Calculated properties

monoclinic SnPb$_7$Se$_4$Te$_4$ [Pm], under biaxial strain of -0.8% in the (010) plane by rev-vdW-DF2 => theoretical band gap E$_g$ 0.3 eV
orthorhombic CrFCl$_2$ [Immm] by vdW-DF-C09 => ΔE$_f$ -1.9 eV atom⁻¹
orthorhombic CaMn$_2$O$_5$ [Pmmn], +3% axial strain along [001] at fixed cross-section by M06-SX => theoretical smallest valence-to-conduction band gap at the same k-point 2.467 eV, maximum local spin moment 3.007 Bohr magnetons
Ga2AlNAs2 [P3m1], on the lattice of Ga2AlNP2 by HSEsol => theoretical band gap E$_g$ 0.0 eV
C₆H₁₄AuN₄O₁₂ [P1̄] by r2SCAN+D3(BJ) => density of states within about 0.4 eV of the Fermi energy 0.076 states/eV per atom
cubic MgMnRh$_2$ [Fm$\bar{3}$m] by BLYP (remark: not the ground state) => net magnetic moment μ 1.0 μ_B/atom
trigonal Fe$_3$Co$_3$Cu$_4$ [P3m1] by EAM (force field) => Voigt–Reuss–Hill shear modulus 43.08 GPa, isotropic Young's modulus in the Voigt–Reuss–Hill (VRH) scheme 117.4 GPa, elastic modulus C$_{11}$ 209.8 GPa, elastic modulus C$_{12}$ 139.9 GPa, elastic modulus C$_{13}$ 80.01 GPa, elastic modulus C$_{33}$ 268.1 GPa
Pd3Al5 [Pmmm] by DFT (r2SCAN) => ΔE$_f$ -0.6 eV atom⁻¹